HSE06 on r²SCAN geometries gives an O atom (bonded to 1 In, 1 Ga and 1 Zn at 1.80 to 2.13 Å) in a-InGaZnO4 (non-defective cell, melt-quench realization 7) (remark: such values missed their lab check; a learned potential made the glass) a ¹⁷O quadrupolar coupling constant C_Q of 4.49 MHz.
r²SCAN+rVV10 predicts that the P42/nmc tetragonal modification of ZrO2 (pinned to the (111) surface mesh of the polar phase at -1% biaxial strain, own lowest-energy film orientation) has a volume per cation site of 33.41 Å³ and a mean of the two in-plane normal stresses (positive in tension) of -1.8 GPa.
r²SCAN+rVV10 gives the reaction H2S(g) → S(surface) + H2(g) on S adsorbed on clean Al(110), coverage 6.7 nm⁻² (simulation cell with a 0.90 nm² cross-section parallel to the surface) (remark: this method missed its lab check; a rebuilt layer, which a real surface needn't reach) an average ΔE of reaction over the coverage range from zero to the present coverage of -1.92 eV.
r²SCAN+rVV10//rev-vdW-DF2 gives the reaction Rh(cod)Cp(g) + 13 O2(g) → Rh(s) + 13 CO2(g) + 17/2 H2(g) (cod: 1,5-cyclooctadiene) (remark: this method missed its lab check, putting depositions too far uphill) a ΔEel for the reaction of -49.98 eV, a ΔrG at 200 °C, pi = 1 bar for every gas of -55.36 eV, a ΔrG at 300 °C, pi = 1 bar for every gas of -56.24 eV and a ΔrG at 400 °C, pi = 1 bar for every gas of -57.14 eV.
HSE06 ΔSCF on r²SCAN+rVV10 geometries gives a C atom (bonded to 3 H and C; one of 4 alike) of intact adsorbed Hf(OEt)4 on OH-terminated α-cristobalite SiO2(101) bearing 4.9 single Si–OH groups per square nanometer (coverage = 0.61/nm2) (remark: its lab check passed, but had no case like this; at best metastable, as a reacted form is lower) a C 1s core-electron binding energy (CEBE) from the adsorbate-free substrate's vacuum level on a scale anchored to one measured line of 290.12 eV.
r²SCAN-D4//ωB97X-D3(BJ) predicts that the product-side complex on the gas-phase abstraction pathway from RhCl3 + H to RhCl2 + HCl (doublet state) (remark: not checked against measurements; a ground state's spin is unsure) has a H − H(separated reactants) at 298 K of -220.9 kJ mol⁻¹.
r²SCAN+rVV10 gives the removal of one surface atom as CCl4(g) on 4H-SiC(0001), with one H on each top Si atom, after adsorbing 6.1 HCl per nm² (simulation cell with a 0.98 nm² cross-section parallel to the surface) (remark: not checked against measurements; a rebuilt layer, which a real surface needn't reach; an upper bound; on the hexagonally stacked one of this polytype's two terraces) a minimum removal energy over the sites sampled, any ligands coming from the surface of 7.98 eV.
LAK on r²SCAN geometries predicts that an In atom (with a share of the trapped electrons; neighbours O at 2.12, 2.13, 2.27, 2.48 and 2.52 Å; nearest metal In at 2.98 Å; 3.8 Å from the defect) at interstitial H (charge -1; as a hydroxyl; nearest metals In at 2.6 Å, In at 2.8 Å, In at 2.8 Å, In at 2.9 Å and Ga at 3.0 Å) in amorphous indium gallium oxide with an atomic In:Ga ratio of 3:1 (remark: such values missed their lab check, which had only other elements; a learned potential made the glass; the structure isn't a minimum in HSE06; it may ionize in a larger cell; metals trap two of the electrons, and in HSE06 such forms are almost never as stable as charge +1; includes a lasting rearrangement of the glass; the sign means little, as η is near 1) has a ¹¹⁵In quadrupolar coupling constant C_Q of 233 MHz and an electric-field-gradient (EFG) asymmetry η of 0.79.
PBE0-D3(BJ)//ωB97X-D3(BJ) predicts that SiH⁻ formation through loss of neutral NiPr2 in DEA to gaseous SiH(NiPr2) (remark: not checked against measurements) has a thermochemical onset at 0 K of 2.55 eV.
r²SCAN with a full core hole gives a hydroxyl's O at interstitial H (charge +1) in amorphous In-Ga-Zn oxide (In:Ga:Zn = 1:2:1) (remark: such values missed their lab check; a learned potential made the glass; some sites include a lasting rearrangement of the glass) a centre of gravity of the oxygen K-edge X-ray absorption from 528 to 548 eV, with 1 eV broadening and the energy scale set by the measured ZnO peak, largest of 15 site values of 540.01 eV, a 1σ spread of the O K-edge absorption centroid over 15 sites of 0.25 eV, a ΔE_onset at the O K absorption edge (same atom, with defect minus without), mean over 15 sites of 1.65 eV, an edge-onset shift ΔE in the O K-edge absorption spectrum versus the same atom in the defect-free host, lowest of 15 sites of 0.85 eV, a change in onset energy of an atom's O K-edge absorption on introducing the defect, highest of 15 sites of 2.42 eV and a standard deviation (1σ) of the O K-edge absorption onset shift over 15 sites of 0.47 eV.
r2SCAN gives an O atom (bonded to 2 In and 1 Ga; 3.38 Å from the defect) at interstitial H (charge +1; as a hydroxyl; nearest metals In at 2.6 Å, In at 2.8 Å, In at 2.8 Å, In at 3.0 Å and Ga at 3.1 Å) in amorphous phase of In-Ga-Zn-O with 2:1:1 cation stoichiometry (remark: not checked against measurements; a learned potential made the glass; without the cell's charged background, about 0.2 eV higher per unit of positive charge; with the core hole its sign may differ) an O 1s binding energy shift in the initial-state approximation, relative to the O mean in the pristine film of -0.25 eV and an initial-state O 1s core-level binding energy shift relative to the same atom in the defect-free structure of 0.07 eV.
rev-vdW-DF2//r²SCAN+rVV10 predicts that Hf(NO3)4 adsorbed on amorphous Si3N4, surface groups: 4.3 NH2/nm² + 4.3 NH/nm² (cell footprint 1.16 nm²) (remark: not checked against measurements; one patch of a glass that a learned potential made; the slab has a lower form) has an adsorption energy for molecular (undissociated) adsorption, negative if favourable of -1.59 eV.
r²SCAN+rVV10//rev-vdW-DF2 gives HI on the (0001) surface of cobalt (remark: the same calculation in rev-vdW-DF2 missed its lab check on binding energies) a free energy of adsorption with harmonic vibrational contributions at 200 °C and 10 Pa of 0.37 eV, a free energy of adsorption with harmonic vibrational contributions at 300 °C and 10 Pa of 0.59 eV and a free energy of adsorption with harmonic vibrational contributions at 400 °C and 10 Pa of 0.80 eV.
r²SCAN molecular dynamics gives one impact of a neutral 4 eV Xe atom on uncovered Pt(111) substrate (45° off-normal incidence, aimed along a line 1.08 Å from one top-layer Pt atom and 1.87 Å from another, substrate temperature 0 K, depths relative to the highest substrate atom, negative above it) (remark: one trajectory, not a mean) a potential energy change at 431.1 fs of 0.65 eV.
RPBE-D3//r²SCAN+rVV10 gives Hf(NEtMe)4 adsorbed on Si(100)-(2×1), with one NH2 and one H on each dimer, and every NH2 on the same side of the row (non-dissociative adsorption, θ = 0.42 nm⁻²) (remark: not checked against measurements) an E_ads (negative for stable adsorption) of -0.84 eV.
r²SCAN+rVV10 predicts that an AbA BcB-stacked WS2 bilayer at 0° twist (with +2% biaxial strain applied, stacking notation starts at the bottom, capitals mark anions) (remark: not checked against measurements) has a van der Waals gap (distance between facing atomic planes) of 3.111 Å, a potential step ΔV (upper minus lower vacuum) of -59.1 mV, a rigid-layer shear mode frequency of 16.9 cm⁻¹, an interlayer breathing mode frequency in the rigid-layer approximation of 29.1 cm⁻¹, a VB1–VB2 splitting at K of 66 meV and an average electrostatic potential at the top-layer atoms relative to the bottom-layer atoms of -59.0 mV.
r2SCAN gives a free-standing 2.23 nm thick (110) film of nickel monoaluminide (NiAl) (Pm-3m) (11 ML thick) a separation of atomic planes 1 and 2 from the top after relaxation of 2.016 Å, a separation of atomic planes 2 and 3 from the top after relaxation of 2.014 Å and a separation of atomic planes 3 and 4 from the top after relaxation of 2.029 Å.
PBE0-D3(BJ)//ωB97X-D3(BJ) predicts that the gas-phase dissociative electron attachment e⁻ + SiCl(OH) → SiCl + OH⁻ (remark: not checked against measurements) has a thermochemical onset at 0 K of 3.55 eV.
r2SCAN gives barium interstitial in hydrogenated SiCN glass, 39 at.% hydrogen (charge state 0, averaged over the lowest-energy site in each cell) (remark: this method missed its lab check; the glass is a bond-switching model) a nearest-neighbour distance from Ba of 2.53 Å.
rev-vdW-DF2 gives an adlayer of N(CH3)3 on Al/Sc-terminated Al3Sc(111) (1.16 nm² cell) a work function at a coverage of 0.9 per nm² of 3.68 eV, an average Bader charge per adsorbate at a coverage of 0.9 nm⁻² of -0.07 e, a work function at a coverage of 1.7 per nm² of 3.19 eV, an average Bader charge per adsorbate at a coverage of 1.7 nm⁻² of -0.09 e, a work function at a coverage of 2.6 per nm² of 2.84 eV and an average Bader charge per adsorbate at a coverage of 2.6 nm⁻² of -0.09 e.
r2SCAN gives N on O's site next to a vacancy of O in MgO (Fm-3m) (charge -1) (remark: leaves out electrons in basins with no nucleus) an average net Bader charge of 2 magnesium atoms at a distance of 1.5 Å from the defect centre of 1.62 e, an average net Bader charge of 2 magnesium atoms at a distance of 2.5 Å from the defect centre of 1.66 e, an average net Bader charge of 2 magnesium atoms at a distance of 2.6 Å from the defect centre of 1.63 e, an average net Bader charge of 2 oxygen atoms at a distance of 2.6 Å from the defect centre of -1.69 e, an average net Bader charge of 4 magnesium atoms at a distance of 3.3 Å from the defect centre of 1.64 e and an average net Bader charge of 2 oxygen atoms at a distance of 3.3 Å from the defect centre of -1.69 e.
r2SCAN predicts that LaRh3Ga2 intermetallic (P6/mmm) has a lattice parameter a of 5.649 Å and a unit cell dimension c of 3.797 Å.
detailed balance with unit sticking on rev-vdW-DF2 predicts that WOCl3 on the (110) surface of tungsten (remark: this method missed its lab check on binding energies) has a log10 k_des (s⁻¹) at 200 °C of -33.8, a log10 k_des (s⁻¹) at 300 °C of -24.6 and a log10 k_des (s⁻¹) at 400 °C of -18.1.
PBE0-D3(BJ) predicts that gaseous HfCl4(NHMe2) has a dipole moment μ of 5.91 D, a HOMO energy, E_HOMO of -8.70 eV, a computed HOMO-LUMO energy gap of 7.03 eV, a zero-point vibrational correction of 265.1 kJ mol⁻¹, a S° at T = 298 K of 479 J/(mol K) and a harmonic wavenumber of the most intense infrared absorption of 366 cm⁻¹.
RPBE//rev-vdW-DF2 gives the reaction Ru(cod)(CO)3(g) + 2 CH3CH2OH(g) → Ru(s) + 2 CH3CHO(g) + 4 C2H4(g) + 3 CO(g) (cod: 1,5-cyclooctadiene) (remark: this method missed its lab check, putting depositions too far uphill) a ΔEel for the reaction of 3.96 eV, a ΔrG at 200 °C, pi = 1 bar for every gas of -1.40 eV, a ΔrG at 300 °C, pi = 1 bar for every gas of -2.39 eV and a ΔrG at 400 °C, pi = 1 bar for every gas of -3.36 eV.
PBEsol on r²SCAN+rVV10 geometries predicts that an MFM capacitor of tetragonal (P4mm) BaTiO3 (001) with its TiN(001) top and bottom electrodes shorted (17 cation planes thick, ending in BaO, rock-salt TiN strained to fit the film, abrupt single-domain model) (remark: the same calculation in HSE06 missed its lab check; the electrode is strained by up to 6.1%; carriers spilled into the film in r2SCAN+rVV10, so barriers and fields reflect a pinned band edge, not the interface) has an EC − EF at the interface that the polarisation points away from of -0.49 eV, an n-type Schottky barrier with polarisation pointing towards the interface of -0.02 eV, a hole Schottky barrier height with polarization pointing away from the interface of 2.32 eV and a hole injection barrier at the electrode to which the polarization points of 1.85 eV.
PBE0-D3(BJ)/SMD//B3LYP-D4 predicts that the reaction of HF with ScF2(H2O)–OSc(OH)2(H2O) (model compound for Sc2O3) that cleaves the Sc–O linkage in aqueous solution (3 additional explicit H₂O, etchant at 1 mol L⁻¹, path starting with binding of the new group at the metal center) (remark: this method missed its lab check; in ωB97M-V/SMD it lies below a neighboring minimum, so is no barrier from that side; includes the metal's uptake of water; the metal may hold too few waters; forms with a further bridge, which can be much lower, were left out) has a Gibbs free energy of TS2 (Sc–O bond cleavage) relative to the separated reactants at 25 °C of -61.9 kJ mol⁻¹.
PBE0-D3(BJ)//ωB97X-D3(BJ) predicts that the gas-phase dissociation ZrCpBr3 → ZrBr3 + Cp (remark: not checked against measurements) has a D_0 of 4.21 eV.
scalar-relativistic Hartree-Fock predicts that an isolated neutral Mg–Nb atom pair (lowest state identified, atoms colliding head-on, vs. initial relative kinetic energy) (remark: not checked against measurements) has a distance of closest approach at 1 eV of 2.349 Å, a distance of closest approach at 3 eV of 2.000 Å, a distance of closest approach at 10 eV of 1.637 Å, a distance of closest approach at 30 eV of 1.320 Å, a distance of closest approach at 100 eV of 1.001 Å and a distance of closest approach at 300 eV of 0.722 Å.
HSE06 predicts that O vacancy with 2 added H atoms near the amorphous Al2O3/amorphous InGaZnO4 interface (6.4 Å from interface 1 on the amorphous InGaZnO4 side) (remark: one site in one model; the defect moves or rebonds away from this site; a lower structure may be missing; includes a wider rearrangement of the stack; not checked against measurements) has a binding energy of 2 H relative to free atoms (positive = bound), in charge state +2 before and after of 5.12 eV and a total detachment energy of 2 H to free atoms, Fermi level at the conduction band edge of amorphous InGaZnO4 of 5.12 eV.
PBE0-D3(BJ)//ωB97X-D3(BJ) predicts that the dissociative attachment process e + ReOF5 → O⁻ + ReF5 in the gas phase (remark: not checked against measurements) has a thermochemical onset at 0 K of 3.45 eV.
rev-vdW-DF2//PBE0-D3(BJ) gives the gas-phase reaction SiBrI3 → SiBrI2 + I a ΔH_298K of reaction of 255.1 kJ mol⁻¹.